Compound & Space group & Method & Remark & Highest Γ-point phonon frequency [cm^-1] \\
\hline
ordered Fe3Ge0.5Si0.5 & P4/mmm, #123 & DFT (r2SCAN) & without LO-TO splitting & 340 \\
Al12 O19 Sr1 & P63mc, #186 & DFT (r2SCAN) & without LO-TO splitting & 888 \\